According to hybrid DFT (HSE06), Ta4VC2N3 in P3m1 has an electronic density of states near the Fermi level (within about 0.2 eV) of 0.356 states/eV per atom.
At the HSE12 level, Ta6CN2 in P312 shows a lowest zone-center optical phonon frequency (negative if imaginary) of 129.4 cm^-1.
At the hybrid DFT (HSE06) level, L12 Mn3Ge in Pm-3m (+2.4% uniaxial strain along [001]) (remark: doubtful) shows a strain energy of 2.492 meV atom⁻¹ and a uniaxial stress (tension positive) of 1.886 GPa.
At the DFT (r2SCAN) level, CrGe2 in I4/mmm shows a mean atomic volume of 14 Å³/atom.
According to DFT (r2SCAN), NaCaIrH6 in F-43m has a mean atomic volume of 10 Å³/atom.
At the DFT-PBEsol level, HfTiV4 in F-43m shows a mean atomic volume of 15 Å³/atom.
At the WC level, Cs2Na3LiAs2 in Pm shows a calculated band gap E_g of 0.2 eV.
At the MACE-MPA-0 (machine-learned potential) level, CaGeAs2O8 in C2/m shows a lowest zone-center optical phonon frequency (negative if imaginary) of 23.21 cm^-1.